the dissociation of adsorbed CH3CHCHCH2 into adsorbed CH2CHCHCH2 and H on Ru(0001) was studied in harmonic transition-state theory on rev-vdW-DF2 (remark: this method missed its lab check on barriers), where its log10 of the forward rate coefficient in s⁻¹ at 200 °C equals 11.3, its log10 of the forward rate coefficient in s⁻¹ at 300 °C equals 11.5, its log10 of the forward rate coefficient in s⁻¹ at 400 °C equals 11.7 and its log10 of the reverse rate constant in s⁻¹ at 300 °C, per site at unit coverages equals 6.9. Within harmonic transition-state theory on rev-vdW-DF2, the reaction (Cp)* → CHCHCHCHCH* on Si-terminated PtSi(011) (axes b < a < c) (remark: this method missed its lab check on barriers) is found to have a log10 of the forward rate coefficient in s⁻¹ at 200 °C of -4.5, a log10 of the forward rate coefficient in s⁻¹ at 300 °C of -1.2, a log10 of the forward rate coefficient in s⁻¹ at 400 °C of 1.1 and a log₁₀ of the backward rate constant kb (s⁻¹) at 300 °C of 0.2.